DD-r2SCAN + one-dimensional multiphonon theory with HSE06 coupling run on GaN, Sb_N center, total spin moment of 1 μB in the +3 charge state and 2 μB in the +2 charge state (remark: the spin is unsure; one vibration describes it poorly; the repulsion is overstated; such values missed their lab check badly, and real capture can be far faster) finished: direct NMP hole capture cross section, 300 K, charge state +2 = 1.3e-20 cm²
HISS + one-dimensional multiphonon theory with HSE06 coupling run on alpha-quartz SiO2 (#154), Y_Si center, total spin moment of 2 μB in the +1 charge state and 1 μB in the 0 charge state (remark: it has rearranged away from the named sites; the same atoms are lower as another defect; other routes probably dominate; such values missed their lab check badly, and real capture can be far faster) finished: direct NMP hole capture cross section, 300 K, charge state 0 = 1.4e-15 cm²
r2SCAN + one-dimensional multiphonon theory with HSE06 coupling run on monoclinic HfO2, Nb_Hf-Vac_O associate, O sublattice position coordinated by 3 Hf atoms, mean separation 2.08 Å, total spin magnetization 1 μB (charge state -2), 2 μB (charge state -3), metastable state of the -2 defect (remark: the spin is unsure; such values missed their lab check badly, and real capture can be far faster) finished: direct non-radiative multiphonon capture cross-section for electrons at room temperature, defect initially in charge state -2 = 1.4e-20 cm²
DD-r2SCAN + one-dimensional multiphonon theory with HSE06 coupling run on 4H-SiC, Co_Si center, h configuration on the Si sublattice, M(q = +1) = 0 μ_B, M(q = 0) = 1 μ_B (remark: a lower electronic state was found; other routes probably dominate; such values missed their lab check badly, and real capture can be far faster) finished: direct NMP hole capture cross section, 300 K, charge state 0 = 1.1e-19 cm²
HSE06 + one-dimensional multiphonon theory run on InGaZnO4 (P2/m), Mn on Ga's site, with its cations ordered, net spin 2 μB at charge +2 and 3 μB at charge +1 (remark: other routes probably dominate; such values missed their lab check badly, and real capture can be far faster) finished: direct non-radiative multiphonon capture cross-section for electrons at room temperature, defect initially in charge state +2 = 5.1e-22 cm², direct non-radiative multiphonon capture cross-section for electrons at 150 K, defect initially in charge state +2 = 8.1e-23 cm², direct non-radiative multiphonon capture cross-section for electrons at 450 K, defect initially in charge state +2 = 2.7e-21 cm², direct multiphonon rate coefficient for electron capture at room temperature into the defect with initial charge q = +2 = 1.2e-14 cm³/s, activation energy of the electron capture cross-section near 300 K, charge state +2 = 0.10 eV
HSE06 + one-dimensional multiphonon theory run on α-Al2O3 (#167), Hf_Al center, total spin moment of 0 μB in the +1 charge state and 1 μB in the 0 charge state (remark: from an extrapolated curve; such values missed their lab check badly, and real capture can be far faster) finished: direct non-radiative multiphonon capture cross-section for electrons at room temperature, defect initially in charge state +1 = 4.9e-14 cm², direct non-radiative multiphonon capture cross-section for electrons at 150 K, defect initially in charge state +1 = 9.8e-14 cm², direct non-radiative multiphonon capture cross-section for electrons at 450 K, defect initially in charge state +1 = 3.2e-14 cm², direct multiphonon rate coefficient for electron capture at room temperature into the defect with initial charge q = +1 = 9.2e-07 cm³/s, activation energy of the electron capture cross-section near 300 K, charge state +1 = -0.03 eV
HSE06 + one-dimensional multiphonon theory run on beta-Ga2O3 (C2/m), Hg on Ga's site, on the Ga site with 6 O neighbours at a mean 2.00 Å, net spin 2 μB at charge +1 and 1 μB at charge 0 (remark: the host also self-traps holes; depends on where the coupling is taken; such values missed their lab check badly, and real capture can be far faster) finished: direct NMP hole capture cross section, 300 K, charge state 0 = 2.2e-15 cm², direct NMP hole capture cross section, 150 K, charge state 0 = 2.6e-15 cm², direct NMP hole capture cross section, 450 K, charge state 0 = 2.1e-15 cm², hole capture coefficient C_p at room temperature by direct multiphonon capture, initial charge state 0 = 1.4e-08 cm³/s, E_a of the hole-capture cross-section σ_p(T) around 300 K (initial charge state q = 0) = 0.00 eV
r2SCAN + one-dimensional multiphonon theory with HSE06 coupling run on monoclinic ZrO2 (P21/c), Ru on Zr's site, net spin 2 μB at charge +2 and 3 μB at charge +1 (remark: the spin is unsure; a lower electronic state was found; the carrier changes its orbital on the way; the host also self-traps holes; from an extrapolated curve; such values missed their lab check badly, and real capture can be far faster) finished: direct NMP hole capture cross section, 300 K, charge state +1 = 1.1e-21 cm²
HISS + one-dimensional multiphonon theory with HSE06 coupling run on beta-Si3N4 (#176), Sb_N center, on N bonded to 3 Si at 1.74 Å on average, magnetization 0 μB per cell at charge -2 and 1 μB per cell at charge -3 (remark: it has rearranged away from the named sites; one charge is never the lowest (negative U); the repulsion is overstated; depends on where the coupling is taken; such values missed their lab check badly, and real capture can be far faster) finished: direct non-radiative multiphonon capture cross-section for electrons at room temperature, defect initially in charge state -2 = 7.6e-20 cm²
HISS + one-dimensional multiphonon theory with HSE06 coupling run on rutile SnO2, W_Sn center, total spin moment of 0 μB in the +2 charge state and 1 μB in the +1 charge state (remark: such values missed their lab check badly, and real capture can be far faster) finished: direct non-radiative multiphonon capture cross-section for electrons at room temperature, defect initially in charge state +2 = 1.2e-14 cm²
DD-r2SCAN + one-dimensional multiphonon theory with HSE06 coupling run on Si, Pt_Si-Na_i associate, total spin moment of 1 μB in the 0 charge state and 0 μB in the -1 charge state (remark: the spin is unsure; such values missed their lab check badly, and real capture can be far faster) finished: direct non-radiative multiphonon capture cross-section for electrons at room temperature, defect initially in charge state 0 = 1e-15 cm²
r2SCAN + one-dimensional multiphonon theory with HSE06 coupling run on A-type La2O3, Vac_La center, total spin moment of 0 μB in the -1 charge state and 1 μB in the -2 charge state, with a metastable structure in the -2 charge state (remark: one charge is never the lowest (negative U); the carrier changes its orbital on the way; one vibration describes it poorly; from an extrapolated curve; such values missed their lab check badly, and real capture can be far faster) finished: direct non-radiative multiphonon capture cross-section for electrons at room temperature, defect initially in charge state -1 = 1.8e-16 cm²
r2SCAN + one-dimensional multiphonon theory with HSE06 coupling run on GaAs, Re_Ga center, total spin moment of 1 μB in the +1 charge state and 0 μB in the 0 charge state (remark: from an extrapolated curve; other routes probably dominate; such values missed their lab check badly, and real capture can be far faster) finished: direct NMP hole capture cross section, 300 K, charge state 0 = 9.7e-18 cm²
DD-r2SCAN + one-dimensional multiphonon theory with HSE06 coupling run on bixbyite In2O3 (Ia-3), Ni on In's site, on the In site with 6 O neighbours at a mean 2.18 Å, net spin 0 μB at charge +1 and 1 μB at charge 0 (remark: a lower electronic state was found; from an extrapolated curve; other routes probably dominate; depends on where the coupling is taken; such values missed their lab check badly, and real capture can be far faster) finished: direct non-radiative multiphonon capture cross-section for electrons at room temperature, defect initially in charge state +1 = 3.5e-18 cm²
HSE06 + one-dimensional multiphonon theory run on AlN, Ni_Al center, total spin moment of 2 μB in the -1 charge state and 1 μB in the -2 charge state (remark: other routes probably dominate; such values missed their lab check badly, and real capture can be far faster) finished: direct non-radiative multiphonon capture cross-section for electrons at room temperature, defect initially in charge state -1 = 1.6e-19 cm², direct non-radiative multiphonon capture cross-section for electrons at 150 K, defect initially in charge state -1 = 3.7e-20 cm², direct non-radiative multiphonon capture cross-section for electrons at 450 K, defect initially in charge state -1 = 3.1e-19 cm², direct multiphonon rate coefficient for electron capture at room temperature into the defect with initial charge q = -1 = 3.4e-12 cm³/s, activation energy of the electron capture cross-section near 300 K, charge state -1 = 0.05 eV